Calculated properties

WSi2 (I4/mmm), silicon vacancy; PBEsol (remark: the same calculation in r2SCAN missed its lab check on diffusion in compounds; may not be converged with the cell's size); activation energy for diffusion in the basal plane (formation + migration), stoichiometric crystal at 300 °C: 2.67 eV; defect formation energy plus migration barrier along the c axis, stoichiometric crystal at 300 °C: 3.20 eV
Mo atom adsorbed on Mo/Si-terminated MoSi2(103) (C11b phase), unreconstructed surface; RPBE (remark: the same calculation in r2SCAN missed its lab check on pure metals' adatoms; its lowest form is Mo on Si's site plus Si adatom; a lower path may exist; this ideal face wouldn't be stable in equilibrium; may not be converged with the cell's size); activation energy Q for diffusion transverse to [010], formation plus migration, at exact stoichiometry and 300 °C: 3.43 eV